Computed values

Within r²SCAN+rVV10, P substituting for S (6-fold site) in CsFeS2 (space group Imm2) (1 in 16) (remark: doubtful: it includes the strain energy of another functional's geometry) is found to have an energy of substitution of 2.39 eV.
ordered Sc0.6Al0.4N (space group Immm, no. 71) was studied in GGA-PBEsol, where its polycrystalline shear wave velocity equals 6.157 km s⁻¹ and its Debye temperature from elastic constants equals 937.6 K.
A neutral Si-on-Ti antisite (site 3 of 3) in TaTi3Si3Ge (space group Pmm2) (32-atom cell, from the pure elements) was studied in r²SCAN, where its ΔEf equals 1.66 eV.
A (100)-oriented surface of CaBe2Ge2 (space group P4/nmm, no. 129) (7.9 Å film) was studied in rSCAN (remark: doubtful), where its electronic density of states near the Fermi level (within about 0.2 eV) equals 0.233 states/eV per atom.
Within r²SCAN+D4, a two-dimensional crystal of Hg2AsI (space group R3m, no. 160) (3 layers) is found to have an electronic density of states near the Fermi level (within about 0.2 eV) of 0.073 states/eV per atom.
Nb2Mo2SeS5 (space group Pm, no. 6) was studied in r²SCAN, where its E_f equals -1.01 eV atom⁻¹.
ordered Hf0.5Zr0.5N (space group P4/mmm, no. 123) was studied in GGA-PBEsol, where its electronic density of states near the Fermi level (within about 0.4 eV) equals 0.309 states/eV per atom, its Hill-averaged shear modulus GH equals 168.3 GPa, its E_Hill equals 420.8 GPa, its mixing enthalpy with respect to Fm-3m ZrN and Fm-3m HfN equals 2.866 meV atom⁻¹, its Poisson's ratio (Hill) equals 0.250 and its longitudinal sound velocity vl (polycrystalline) equals 6.875 km s⁻¹.
Within GGA-PBE, the (001) surface of ZnS2 (space group Pa-3) (6.0 Å film) is found to have an average nearest-neighbor distance ⟨dNN⟩ of 2.198 Å, a geometric slab thickness excluding atomic radii of 4.382 Å and a minimum interatomic distance of 2.100 Å.
Zr2Mo2C3Si (space group P63mc, no. 186) was studied in r²SCAN, where its electronic density of states near the Fermi level (within about 0.4 eV) equals 0.360 states/eV per atom.
Within RPBE, a (11-20)-oriented surface of hexagonal MoP (4.8 Å film) (remark: doubtful: it includes the strain energy of another functional's geometry) is found to have a surface energy γ of 2.05 J m⁻².
The Al_Cd defect (site 3 of 4) in ordered CdSe0.25Te0.75 (space group R3m, no. 160) (1 in 16) was studied in GGA-PBEsol, where its energy of substitution equals 0.54 eV.
The Ge_Si defect in α-Pt2Si (1 in 8) was studied in GGA-PBEsol, where its energy of substitution equals 1.09 eV.